DFT results

r2SCAN+rVV10 predicts that the (001) surface of β (C2/m) Ga2O3 (with water at a chemical potential of -1.0 eV from a free molecule's energy at 0 K, lowest termination found) (remark: this method missed its lab check) has a surface energy of 0.75 J/m².